DFT results

- adsorbate-free β-Si3N4(0001), surface Si atom (bonded to 3 N, and to N of the adsorbate; 0.2 Å below the adsorbate-free surface's top heavy atom; one of 2 alike) beside intact adsorbed Ta(NtBu)(NEt2)3, coverage 0.67 × 10¹⁴ cm⁻²: r2SCAN+rVV10 (remark: the surface is metastable, as it has a lower form) smallest bonded Si–N distance 1.64 Å, distance from Si to its farthest bonded N neighbor 1.82 Å, d(Si–N_ads) 1.86 Å